Calculated properties

r²SCAN gives a neutral Ga vacancy (site 2 of 2) in InGaAs2 (space group Amm2) (32-atom cell) an average outward displacement of the defect's nearest neighbors of -0.154 Å and a maximum displacement of a host atom from its unrelaxed position of 0.258 Å.
PBEsol predicts that a neutral O monovacancy (site 2 of 2) in WO₃ (space group Cmmm, no. 65) (biaxially strained by +0.75% in the (110) plane, cell of 32 atoms) has an average outward displacement of the defect's nearest neighbors of 0.185 Å and a maximum displacement of a host atom from its unrelaxed position of 0.185 Å.
r²SCAN predicts that a neutral As vacancy in chalcopyrite MgSiAs2 (space group I-42d) (32-atom cell) has an average outward displacement of the defect's nearest neighbors of -0.191 Å and a maximum displacement of a host atom from its unrelaxed position of 0.291 Å.
r²SCAN+D3(BJ) gives a neutral S monovacancy (site 2 of 7) in ordered SnS₁.₇₅Se₀.₂₅ (space group P3m1, no. 156) (supercell of 36 atoms) an average outward displacement of the defect's nearest neighbors of 0.064 Å and a maximum displacement of a host atom from its unrelaxed position of 0.647 Å.